According to r2SCAN molecular dynamics, the recoil ejection of N from the surface of initially adsorbate-free Cu(110) slab with N added at an areal density of 16.7 nm⁻² (single trajectory, N bonded to 4 Cu atoms of the slab and 0.05 Å lower than the highest atom, given 6.146 eV of kinetic energy along the outward normal, 0.72 nm² supercell, T = 0 K) has a kinetic energy of the N along the normal (at 102.19 fs) of 0.16 eV.
At the r2SCAN molecular dynamics level, the recoil ejection of N from the surface of initially adsorbate-free Mo(110) slab with N added at an areal density of 10.7 nm⁻² (single trajectory, N bonded to 3 Mo atoms of the slab and 0.33 Å lower than the highest atom, given 10.2 eV of kinetic energy along the outward normal, 0.84 nm² supercell, T = 0 K) shows a kinetic energy of the N along the normal (at 4.63 fs) of 9.07 eV, a kinetic energy of the N along the normal (at 9.69 fs) of 7.13 eV, a kinetic energy of the N along the normal (at 14.42 fs) of 5.46 eV, a kinetic energy of the N along the normal (at 20.76 fs) of 4.09 eV, a kinetic energy of the N along the normal (at 27.67 fs) of 2.99 eV and a kinetic energy of the N along the normal (at 36.48 fs) of 1.93 eV.